Simulation summary

| Formula | Symmetry | Case | Method | Remark | Result |
|---|---|---|---|---|---|
| WO3 | P21/c | Zn on W's site | DD-RSH-CAM | - | donor level (+1/0) above Ev 1.85 eV; donor level (+1/0) below Ec 2.01 eV; acceptor level (0/−1) above Ev 2.44 eV; acceptor level (0/−1) below Ec 1.42 eV |
| originally adsorbate-free diamond(100) with rows of non-buckled dimers in 2×1 order, with 7.9 Cl nm⁻² added by adsorption | - | removal of one surface atom as CCl2(g), periodic surface cell, 1.01 nm² in area | HSE06//r2SCAN+rVV10 | not checked against measurements; an upper bound; r2SCAN+rVV10's magnetism here may be an artefact | E_rem, lowest value among the sites found, any ligands sourced from the surface 8.19 eV |